Computed values

VNbRbCsN₄ [F4̄3m] / rSCAN (remark: doubtful: it includes the strain energy of another functional's geometry) / alloy formation enthalpy from the F4̄3m parent compounds CsRbV₂N₄ and CsRbNb₂N₄ 5.081 meV per atom